Calculations on C10H6Cl2N2S2 (#2) with r2SCAN+rVV10 yield an elastic tensor component C45 of 1.1 GPa, an elastic tensor component C46 of -1.8 GPa and an elastic tensor component C56 of 0.7 GPa.